DFT results

Task: estimate the r2SCAN+rVV10 result for the removal of one surface atom as RuF5(g) on initially bare Ru(10-10), after adsorbing 8.7 F per nm² (0.92 nm² cell) (remark: not checked against measurements; an upper bound; its electronic state is in doubt; r2SCAN+rVV10's magnetism here may be an artefact).
Answer: E_removal (easiest site found, any ligands from the surface) 7.86 eV

Q: What does r2SCAN+rVV10 give for the removal of one surface atom as H2O(g) on rutile-type GeO2(110) slab with 2.8 HBr per nm² adsorbed on its originally bare surface (A = 1.07 nm² per surface cell) (remark: not checked against measurements; an upper bound; sensitive to the slab's thickness)?
A: The E_removal (easiest site found, any ligands from the surface) is 3.52 eV.

Task: estimate the r2SCAN+rVV10 result for the removal of one surface atom as RhCl3(g) on clean Rh(100) surface after uptake of 10.5 Cl atoms/nm² (A = 1.15 nm² per surface cell) (remark: not checked against measurements; an upper bound; its electronic state is in doubt; r2SCAN+rVV10's magnetism here may be an artefact).
Answer: E_removal (easiest site found, any ligands from the surface) 4.06 eV

Q: What does r2SCAN+rVV10 give for the removal of one surface atom as Ti(g) on rearranged bare-surface C54-TiSi2(001) with 5.1 S atoms per nm² adsorbed (A = 1.57 nm² per surface cell) (remark: not checked against measurements; a rebuilt layer, which a real surface needn't reach; an upper bound)?
A: The E_removal (easiest site found, any ligands from the surface) is 6.58 eV.

Q: What does rev-vdW-DF2//r2SCAN+rVV10 give for the removal of one surface atom as Ta(g) on O-adsorbed cubic TaN(100) (θ = 20.8 O/nm², initially adsorbate-free surface) (A = 0.77 nm² per surface cell) (remark: not checked against measurements; a rebuilt layer, which a real surface needn't reach; an upper bound; r2SCAN+rVV10's magnetism here may be an artefact; the slab may be too thin; the starting surface has a lower form)?
A: The E_removal (easiest site found, any ligands from the surface) is 10.95 eV.

Q: What does RPBE//r2SCAN+rVV10 give for the removal of one surface atom as WF4(g) on clean W(100) surface after uptake of 5.0 F atoms/nm² (A = 0.80 nm² per surface cell) (remark: not checked against measurements; an upper bound; r2SCAN+rVV10's magnetism here may be an artefact)?
A: The E_removal (easiest site found, any ligands from the surface) is 6.91 eV.

Task: estimate the RPBE//r2SCAN+rVV10 result for the removal of one surface atom as H2O(g) on surface formed by adsorbing 1.1 HCl per nm² on hydroxylated MgO(111) with 13.1 bridging OH groups per nm² (A = 0.92 nm² per surface cell) (remark: not checked against measurements; an upper bound).
Answer: E_removal (easiest site found, any ligands from the surface) 0.38 eV

Q: What does RPBE//r2SCAN+rVV10 give for the removal of one surface atom as Ni(g) on N/NiSi(010) (coverage 14.2 atoms nm⁻², clean starting surface, Pnma cell with b shortest) (A = 1.13 nm² per surface cell) (remark: not checked against measurements; a rebuilt layer, which a real surface needn't reach; an upper bound; the starting surface has a lower form)?
A: The E_removal (easiest site found, any ligands from the surface) is 4.15 eV.

Task: estimate the HSE06//r2SCAN+rVV10 result for the removal of one surface atom as TiF4(g) on fluorinated anatase TiO2(001) (4.7 nm⁻² terminal F) after O→F exchange of 0.8 O nm⁻², 2 F per O (A = 1.28 nm² per surface cell) (remark: not checked against measurements; a rebuilt layer, which a real surface needn't reach; an upper bound).
Answer: E_removal (easiest site found, any ligands from the surface) 4.28 eV

Q: What does HSE06//r2SCAN+rVV10 give for the removal of one surface atom as GaF3(g) on GaN(0001) at 3 F per 4 top-layer Ga, in which 1.9 N atoms per nm² have each been replaced by 3 F (A = 1.05 nm² per surface cell) (remark: not checked against measurements; an upper bound; the polar slab has an unscreened field)?
A: The E_removal (easiest site found, any ligands from the surface) is 3.74 eV.

Task: estimate the rev-vdW-DF2//r2SCAN+rVV10 result for the removal of one surface atom as ZrF(g) on initially bare ZrN(100), after adsorbing 2.4 F per nm² (0.84 nm² cell) (remark: not checked against measurements; an upper bound).
Answer: E_removal (easiest site found, any ligands from the surface) 8.54 eV

Q: What does rev-vdW-DF2//r2SCAN+rVV10 give for the removal of one surface atom as Au(g) on clean Au(111) surface after uptake of 27.5 O atoms/nm² (A = 0.87 nm² per surface cell) (remark: not checked against measurements; a rebuilt layer, which a real surface needn't reach; an upper bound)?
A: The E_removal (easiest site found, any ligands from the surface) is 4.03 eV.

Q: What does RPBE//r2SCAN+rVV10 give for the removal of one surface atom as Ag(g) on clean Ag(100) surface after uptake of 12.0 F atoms/nm² (A = 1.33 nm² per surface cell) (remark: not checked against measurements; a rebuilt layer, which a real surface needn't reach; an upper bound)?
A: The E_removal (easiest site found, any ligands from the surface) is 2.24 eV.

Q: What does HSE06//r2SCAN+rVV10 give for the removal of one surface atom as SiF4(g) on initially bare Si(111), with adatoms and rest atoms (2×2), after adsorbing 11.7 F per nm² (1.53 nm² cell) (remark: not checked against measurements; a rebuilt layer, which a real surface needn't reach; an upper bound)?
A: The E_removal (easiest site found, any ligands from the surface) is 1.57 eV.

Q: What does HSE06//r2SCAN+rVV10 give for the removal of one surface atom as CCl(g) on diamond(100)-(2×1), with one H on each dimer atom, after replacing 4.0 H per nm² by Cl (A = 1.01 nm² per surface cell) (remark: not checked against measurements; an upper bound)?
A: The E_removal (easiest site found, any ligands from the surface) is 9.51 eV.

Q: What does HSE06//r2SCAN+rVV10 give for the removal of one surface atom as ZnCl2(g) on originally adsorbate-free amorphous InGaZnO4 following an uptake of 6.0 HCl per nm² (A = 1.16 nm² per surface cell) (remark: not checked against measurements; a rebuilt layer, which a real surface needn't reach; an upper bound; one patch of a glass that a learned potential made)?
A: The E_removal (easiest site found, any ligands from the surface) is 1.58 eV.

Task: estimate the RPBE//r2SCAN+rVV10 result for the removal of one surface atom as H2O(g) on SiO2(0001) (α-quartz, 9.7 F per nm²) after adsorbing 5.6 HF per nm² (A = 1.44 nm² per surface cell) (remark: not checked against measurements; a rebuilt layer, which a real surface needn't reach; an upper bound).
Answer: E_removal (easiest site found, any ligands from the surface) 0.51 eV

Task: estimate the r2SCAN+rVV10 result for the removal of one surface atom as IrF6(g) on clean Ir(100) surface after uptake of 10.2 F atoms/nm² (A = 1.18 nm² per surface cell) (remark: not checked against measurements; an upper bound).
Answer: E_removal (easiest site found, any ligands from the surface) 6.42 eV

Task: estimate the rev-vdW-DF2//r2SCAN+rVV10 result for the removal of one surface atom as GeCl(g) on Ge(100)-(2×1), with one H on each dimer atom, after replacing 4.7 H per nm² by Cl (1.28 nm² cell) (remark: not checked against measurements; an upper bound).
Answer: E_removal (easiest site found, any ligands from the surface) 3.99 eV

Q: What does rev-vdW-DF2//r2SCAN+rVV10 give for the removal of one surface atom as GaCl3(g) on In0.5Ga0.5As(110) + 16.5 Cl/nm² (adsorbed on the bare surface) (A = 1.46 nm² per surface cell) (remark: not checked against measurements; a rebuilt layer, which a real surface needn't reach; an upper bound; the alloy is an ordered stand-in)?
A: The E_removal (easiest site found, any ligands from the surface) is 0.71 eV.

Task: estimate the r2SCAN+rVV10 result for the removal of one surface atom as AsBr3(g) on initially bare GaAs(110), after adsorbing 4.4 Br per nm² (1.35 nm² cell) (remark: not checked against measurements; a rebuilt layer, which a real surface needn't reach; an upper bound).
Answer: E_removal (easiest site found, any ligands from the surface) 6.95 eV

Q: What does HSE06//r2SCAN+rVV10 give for the removal of one surface atom as SiS(g) on (11-20) face of 4H-SiC, initially bare, after uptake of 3.7 S per square nanometre (A = 1.07 nm² per surface cell) (remark: not checked against measurements; an upper bound)?
A: The E_removal (easiest site found, any ligands from the surface) is 5.81 eV.

Q: What does HSE06//r2SCAN+rVV10 give for the removal of one surface atom as PBr3(g) on initially bare InP(110), after adsorbing 12.2 Br per nm² (1.47 nm² cell) (remark: not checked against measurements; a rebuilt layer, which a real surface needn't reach; an upper bound)?
A: The E_removal (easiest site found, any ligands from the surface) is 2.27 eV.

Q: What does HSE06//r2SCAN+rVV10 give for the removal of one surface atom as H2O(g) on Y2O3(111) (bixbyite phase, fluorinated, 3.1 μ-F/nm²) + 2.1 adsorbed HF/nm² (A = 1.94 nm² per surface cell) (remark: not checked against measurements; an upper bound)?
A: The E_removal (easiest site found, any ligands from the surface) is 1.40 eV.

Task: estimate the RPBE//r2SCAN+rVV10 result for the removal of one surface atom as SiCl4(g) on β-Si3N4(10-10) with 4.5 NH2 and 4.5 NH per nm², after adsorbing 6.0 HCl per nm² (A = 1.32 nm² per surface cell) (remark: not checked against measurements; an upper bound).
Answer: E_removal (easiest site found, any ligands from the surface) 1.62 eV

Task: estimate the RPBE//r2SCAN+rVV10 result for the removal of one surface atom as TiCl4(g) on tetragonal SrTiO3(001) (TiO2 termination), clean at the outset, carrying 5.0 adsorbed HCl per nm² (A = 1.21 nm² per surface cell) (remark: not checked against measurements; a rebuilt layer, which a real surface needn't reach; an upper bound).
Answer: E_removal (easiest site found, any ligands from the surface) 2.37 eV

Task: estimate the r2SCAN+rVV10 result for the removal of one surface atom as CoI3(g) on initially bare CoSi2(111), ending in a Si-Co-Si trilayer, after adsorbing 3.6 I per nm² (1.10 nm² cell) (remark: not checked against measurements; an upper bound).
Answer: E_removal (easiest site found, any ligands from the surface) 5.99 eV

Task: estimate the r2SCAN+rVV10 result for the removal of one surface atom as H2O(g) on Cu2O(111) (initially clean) + 2.4 HCl(ads) per nm² (A = 1.24 nm² per surface cell) (remark: not checked against measurements; a rebuilt layer, which a real surface needn't reach; an upper bound).
Answer: E_removal (easiest site found, any ligands from the surface) 1.21 eV

Q: What does RPBE//r2SCAN+rVV10 give for the removal of one surface atom as Nb(g) on clean Nb(110) surface after uptake of 1.1 F atoms/nm² (A = 0.92 nm² per surface cell) (remark: not checked against measurements; an upper bound)?
A: The E_removal (easiest site found, any ligands from the surface) is 7.31 eV.

Task: estimate the rev-vdW-DF2//r2SCAN+rVV10 result for the removal of one surface atom as NbH(g) on initially bare NbN(100), after adsorbing 20.6 H per nm² (0.78 nm² cell) (remark: not checked against measurements; a rebuilt layer, which a real surface needn't reach; an upper bound).
Answer: E_removal (easiest site found, any ligands from the surface) 8.78 eV

Task: estimate the RPBE//r2SCAN+rVV10 result for the removal of one surface atom as SnF4(g) on rutile-type SnO2(110) slab with 3.1 HF per nm² adsorbed on its originally bare surface (A = 1.29 nm² per surface cell) (remark: not checked against measurements; an upper bound; sensitive to the slab's thickness).
Answer: E_removal (easiest site found, any ligands from the surface) 5.32 eV

Q: What does RPBE//r2SCAN+rVV10 give for the removal of one surface atom as Al(g) on clean Al(100) surface after uptake of 0.8 S atoms/nm² (A = 1.27 nm² per surface cell) (remark: not checked against measurements; an upper bound)?
A: The E_removal (easiest site found, any ligands from the surface) is 3.15 eV.